| compound | symmetry | system | functional | result |
|---|---|---|---|---|
| BaAu2GaAl | Cmme, no. 67 | cadmium incorporated on the gold sublattice (Cd_Au) (4-fold site), substituted fraction x = 1/12 | HSE06 | density of states N(E) averaged over approximately EF ± 0.4 eV 0.455 states/eV per atom |
| Fe3O4 | Amm2 | Bi substituting for Fe (site 1 of 2), 1 in 18 | HSE06 | net magnetic moment of the simulation cell (spin only) 5 μ_B; maximum site-projected spin moment 4.106 μ_B |